tetragonal V5MnSi2 [#115] / PBEsol (remark: doubtful: the average over energy may be far from the value at the Fermi level itself, and can even change the other way) / density of states within about 0.4 eV of the Fermi energy 0.867 states/eV per atom
orthorhombic Sc4Se3S [#65], neutral vacancy on the Se sublattice (site 2 of 2), 32-atom cell / PBEsol / density of states within about 0.4 eV of the Fermi energy 0.558 states/eV per atom